crystal, system, method, remark, log10 of the rate constant of the forward reaction in s⁻¹ at 200 °C, log10 of the rate constant of the forward reaction in s⁻¹ at 300 °C, log10 of the rate constant of the forward reaction in s⁻¹ at 400 °C
H2O2* dissociation to OOH* and H* on Ir(111) with 1.9 preadsorbed methylcyclopentadienyl groups per nm², in-plane cell area 1.61 nm², harmonic transition-state theory on rev-vdW-DF2, this method missed its lab check on clean surfaces' barriers, 9.9, 10.4, 10.7